Simulation summary

Task: estimate the HSE06+D3(BJ) result for dialuminum trisulfide (Al2S3) in C2/m, #12.
Answer: theoretical Eg (direct) 3.257 eV
As measured, Al2S3 (α, P61) has a band gap of 4.1 eV (300 K).

Q: What does HSE06 give for Sn2CN4 in Aea2, #41 (+2.4% strain along [001], no Poisson relaxation)?
A: The theoretical Eg (direct) is 2.850 eV.

Q: What does DD-r2SCANH give for RbAgBr2 in P4/nmm (on the lattice of CsAgBr2)?
A: The theoretical Eg (direct) is 5.012 eV.

Q: What does HSE06 give for AuRb2Cl in Cmcm, #63?
A: The theoretical Eg (direct) is 0.758 eV.

Q: What does HSE06 give for IrCaKH6 in F-43m, #216?
A: The theoretical Eg (direct) is 4.604 eV, the modulus of rigidity (Hill average) is 21.32 GPa, the VRH Young's modulus is 54.38 GPa, the elastic stiffness c11 is 74.56 GPa, the elastic stiffness c12 is 23.27 GPa and the elastic stiffness c44 is 18.84 GPa.

Task: estimate the B1WC result for GeSiO4 in Cmmm (at 3 GPa).
Answer: theoretical Eg (direct) 5.068 eV

Task: estimate the r2SCAN0 result for Al2CuAuSe4 in I-4, #82 (sheared by +2.25% between the [100] and [001] axes).
Answer: theoretical Eg (direct) 2.657 eV

Q: What does SG4 give for GaAl4N5 in Imm2 (+0.5% uniaxial strain along [100])?
A: The theoretical Eg (direct) is 3.010 eV.

Q: What does HSE06 give for In3Ga3Sb2P4 in Cm (+1.6% biaxial strain in the (001) plane)?
A: The theoretical Eg (direct) is 0.701 eV.

Q: What does HSE06 give for Zn3MgCsAs3 in Pmm2, #25 (keeping the CsCdZn3As3 lattice)?
A: The theoretical Eg (direct) is 0.989 eV.

Q: What does RS-DDH give for Rb3TeH in Pm-3m (on the lattice of K3TeH)?
A: The theoretical Eg (direct) is 4.410 eV.

Q: What does PBEsol+D3(BJ) give for CdKAs in P4/nmm, #129?
A: The theoretical Eg (direct) is 0.335 eV.